Crystal	Symmetry	Case	experiment	Theory	Calculated band gap [eV]
hexagonal Na3Sb	-	-	band gap 1.1 eV (hexagonal, Na3As type, n-type)	mBJ	1.66
rock-salt InSb	Fm-3m	-	InSb (cubic, F-43m): band gap 0.18 eV (300 K)	DFT (PBE)	0.00
hexagonal Be	P63/mmc, #194	-	band gap 0 eV (a metal, no gap)	DFT (PBEsol)	0.00
LiBr	Fm-3m	on the lattice of LiCl	unstrained LiBr (NaCl structure, Fm-3m): band gap 7.6 eV	GW (G₀W₀@PBEsol)	7.77